Calculated properties

Ti at the Σ13 (431)[-111] symmetric tilt grain boundary in bcc Mo (one solute atom per 1.01 nm²) was studied in GGA-PBEsol (remark: only its sign in r2SCAN was checked against measurements), where its change in Griffith work of interfacial separation per solute atom (Rice-Wang, negative if embrittling), solute at the energetically preferred site on either fracture surface equals -0.12 eV.